{"formula": "LiNbPtZn", "sg": "#216", "xc": "PET-OMat-S (machine-learned potential)", "polycrystalline longitudinal sound velocity [km s⁻¹]": 4.771, "transverse sound velocity v_t of the polycrystalline aggregate [km s⁻¹]": 2.526, "Debye temperature derived from elastic moduli [K]": 341.8}
{"formula": "MoMn₂AlB₄", "sg": "#47", "xc": "DFT (PBEsol)", "polycrystalline longitudinal sound velocity [km s⁻¹]": 8.353, "transverse sound velocity v_t of the polycrystalline aggregate [km s⁻¹]": 4.990, "Debye temperature derived from elastic moduli [K]": 790.6}
{"formula": "Zn₂SiSe₄", "sg": "#227", "xc": "PET-OMat-S (machine-learned potential)", "polycrystalline longitudinal sound velocity [km s⁻¹]": 4.196, "transverse sound velocity v_t of the polycrystalline aggregate [km s⁻¹]": 2.077, "Debye temperature derived from elastic moduli [K]": 248.4}
{"formula": "simple cubic Sb", "xc": "PET-OMAD-S (machine-learned potential)", "polycrystalline longitudinal sound velocity [km s⁻¹]": 3.818, "transverse sound velocity v_t of the polycrystalline aggregate [km s⁻¹]": 2.089, "Debye temperature derived from elastic moduli [K]": 226.6, "measured": "Sb (R-3m): longitudinal speed of sound = 3.4 km/s, Debye temperature = 211 K (low-temperature value); Sb (α-As type, R-3m): transverse speed of sound = 1800 m/s"}
{"formula": "Sr₃SnS", "sg": "#221", "xc": "vdW-DF2", "polycrystalline longitudinal sound velocity [km s⁻¹]": 3.907, "transverse sound velocity v_t of the polycrystalline aggregate [km s⁻¹]": 2.305, "Debye temperature derived from elastic moduli [K]": 226.0}
{"formula": "ZrIr₇", "sg": "#225", "xc": "PET-OMat-S (machine-learned potential)", "polycrystalline longitudinal sound velocity [km s⁻¹]": 5.168, "transverse sound velocity v_t of the polycrystalline aggregate [km s⁻¹]": 2.996, "Debye temperature derived from elastic moduli [K]": 400.6}
{"formula": "NaBaZnSb", "sg": "#216", "xc": "PET-OMat-S+D3(BJ) (machine-learned potential)", "polycrystalline longitudinal sound velocity [km s⁻¹]": 2.978, "transverse sound velocity v_t of the polycrystalline aggregate [km s⁻¹]": 1.561, "Debye temperature derived from elastic moduli [K]": 166.5}
{"formula": "Mn₂Pd₃Au₃", "sg": "#47", "xc": "DFT (r2SCAN)", "polycrystalline longitudinal sound velocity [km s⁻¹]": 4.192, "transverse sound velocity v_t of the polycrystalline aggregate [km s⁻¹]": 2.112, "Debye temperature derived from elastic moduli [K]": 280.9}